{"formula": "C2 Fe1 Sc1", "sg": "P4/nmm, #129", "xc": "DFT (r2SCAN)", "ħω of the lowest plasmon [eV]": 14.49, "bandwidth of hyperbolic dispersion [eV]": 0.12}
{"formula": "Co1 Ga1 Ge1", "sg": "Pnma, #62", "xc": "DFT (r2SCAN)", "ħω of the lowest plasmon [eV]": 16.87, "bandwidth of hyperbolic dispersion [eV]": 0.00}
{"formula": "C1 Mg1 Rh3", "sg": "Pm-3m, #221", "xc": "DFT (r2SCAN)", "ħω of the lowest plasmon [eV]": 14.04}
{"formula": "RhPb2", "sg": "I4/mcm", "xc": "DFT (r2SCAN)", "ħω of the lowest plasmon [eV]": 12.31, "bandwidth of hyperbolic dispersion [eV]": 0.00}
{"formula": "YRh2P", "sg": "Cmcm", "xc": "DFT (r2SCAN)", "ħω of the lowest plasmon [eV]": 15.80}
{"formula": "Al2 Pt1 Ru1", "sg": "P4/mmm, #123", "xc": "DFT (r2SCAN)", "ħω of the lowest plasmon [eV]": 20.33, "bandwidth of hyperbolic dispersion [eV]": 0.00}
{"formula": "CaLa4Y3S8", "sg": "R-3m", "xc": "DFT (r2SCAN)", "ħω of the lowest plasmon [eV]": 2.33, "transparency bandwidth above the plasmon resonance [eV]": 0.00}
{"formula": "Ca2 Cd1 Pd2", "sg": "Immm, #71", "xc": "DFT (r2SCAN)", "ħω of the lowest plasmon [eV]": 7.64, "bandwidth of hyperbolic dispersion [eV]": 0.00}
{"formula": "Al2 Au1 Mg1", "sg": "Cmcm, #63", "xc": "DFT (r2SCAN)", "ħω of the lowest plasmon [eV]": 13.98, "bandwidth of hyperbolic dispersion [eV]": 0.00}
{"formula": "Mo5Ge3C", "sg": "P63/mcm", "xc": "DFT (r2SCAN)", "ħω of the lowest plasmon [eV]": 22.27}
{"formula": "Cu1 La1 Pt1", "sg": "P63/mmc, #194", "xc": "DFT (r2SCAN)", "ħω of the lowest plasmon [eV]": 7.20}
{"formula": "Co2 Ge2 Pr1", "sg": "I4/mmm, #139", "xc": "DFT (r2SCAN)", "ħω of the lowest plasmon [eV]": 16.14}